According to r²SCAN, an O atom (bonded to 3 Ga; 2.77 Å from the defect) at an O vacancy (charge +2; the missing O was bonded to 1 In and 2 Ga; nearest metals Ga at 2.1 Å, In at 2.2 Å, Ga at 2.4 Å, Zn at 3.0 Å and Ga at 3.0 Å) in a-InGaZnO$_4$ obtained at a quenching rate of 270 K ps⁻¹ (remark: such values missed their lab check; a learned potential made the glass; includes a lasting rearrangement of the glass) has a ¹⁷O quadrupole coupling constant (C_Q) of 6.65 MHz and an electric-field-gradient (EFG) asymmetry η of 0.32.